{"formula": "orthorhombic Fe8Al7Pt", "sg": "Cmmm, #65", "case": "middle pair", "xc": "r2SCAN meta-GGA", "electronic DOS in a window of about ±0.4 eV centered on the Fermi energy [states/eV per atom]": 1.013, "spin polarisation near the Fermi level [%]": -63.68, "net spin magnetisation per cell [μB]": 31.78, "maximum local spin moment [μB]": 2.171}
{"formula": "Sr2IrAuC", "sg": "P4/mmm", "case": "Ca substituting for Sr, 1 in 12", "xc": "DFT (PBEsol)", "electronic DOS in a window of about ±0.4 eV centered on the Fermi energy [states/eV per atom]": 0.351}
{"formula": "monoclinic ordered Ga0.2Al0.8As0.4Sb0.6", "sg": "Cm, #8", "xc": "OFR2", "harmonic mean of the directional hole effective masses [mₑ]": 0.291}
{"formula": "Ca2Cr3O8", "sg": "C2/m", "case": "(110) surface, 5.1 Å film", "xc": "DFT (PBEsol)", "electronic DOS in a window of about ±0.2 eV centered on the Fermi energy [states/eV per atom]": 0.365, "spin polarisation near the Fermi level [%]": 99.99}
{"formula": "(110) monoclinic K3BAs2 surface", "sg": "C2/c, #15", "case": "12.6 Å film", "xc": "PET-OMat-S+D3(BJ) (machine-learned potential)", "surface formation energy [J m⁻²]": 0.34}
{"formula": "(010) orthorhombic IrB surface", "sg": "Pnma, #62", "case": "5.7 Å film", "xc": "HSEsol", "computed band gap Eg [eV]": 0.00}
{"formula": "BaCaS2", "sg": "P63/mmc", "case": "(11-20) surface, 8.3 Å film", "xc": "HSE06 hybrid DFT", "computed band gap Eg [eV]": 3.09}
{"formula": "Zr2Ge", "sg": "P31m", "case": "neutral Ge vacancy (site 1 of 2), 27-atom cell", "xc": "HSE06 hybrid DFT", "electronic DOS in a window of about ±0.4 eV centered on the Fermi energy [states/eV per atom]": 0.565}
{"formula": "(001) cubic BaSnF6 surface", "sg": "Fm-3m, #225", "case": "4.5 Å film", "xc": "DFT-LDA", "EA [eV]": 3.21}
{"formula": "hexagonal ZrO", "case": "Lu_{Zr} (6-fold site), 1 in 18", "xc": "r²SCAN-L", "remark": "doubtful: it includes the strain energy of another functional's geometry", "ΔE_sub [eV]": -0.40}
{"formula": "trigonal HfV3In2C2", "sg": "P3m1, #156", "xc": "DFT (PBEsol)", "stiffness matrix element C33 [GPa]": 266.6, "stiffness matrix element C44 [GPa]": 105.7, "Poisson's ratio (Voigt–Reuss–Hill average)": 0.237, "longitudinal acoustic velocity (polycrystalline average) [km s⁻¹]": 5.658, "transverse elastic wave velocity in the polycrystal [km s⁻¹]": 3.320, "θD from elastic constants [K]": 454.6}
{"formula": "MnGaGe", "sg": "P4/nmm", "case": "Hg substituting for Ga, 1 in 8", "xc": "DFT (PBEsol)", "electronic DOS in a window of about ±0.4 eV centered on the Fermi energy [states/eV per atom]": 0.574, "spin polarisation near the Fermi level [%]": -30.86, "net spin magnetisation per cell [μB]": 14.62, "maximum local spin moment [μB]": 2.009}
{"formula": "TiCo3", "sg": "R-3m", "case": "(0001) surface, 6.1 Å film", "xc": "r2SCAN meta-GGA", "remark": "doubtful", "electronic DOS in a window of about ±0.2 eV centered on the Fermi energy [states/eV per atom]": 0.799, "spin polarisation near the Fermi level [%]": -67.07, "maximum local spin moment [μB]": 1.605}
{"formula": "monoclinic Ni10HgAu", "sg": "C2/m, #12", "xc": "DFT (PBEsol)", "average bond length from Au to its 12 closest atoms [Å]": 2.581, "average bond length from Hg to its 12 closest atoms [Å]": 2.594}
{"formula": "tetragonal RhSn2", "sg": "I4/mcm, #140", "case": "As_{Sn}, 1 in 16", "xc": "optB88-vdW", "electronic DOS in a window of about ±0.4 eV centered on the Fermi energy [states/eV per atom]": 0.406}
{"formula": "antarcticite (CaH12O6Cl2)", "case": "Va_{Cl}⁰, 42-atom cell", "xc": "DFT (PBEsol)", "computed largest gap near EF [eV]": 3.829, "computed energy of the lowest unoccupied state relative to the highest occupied state [eV]": 0.000}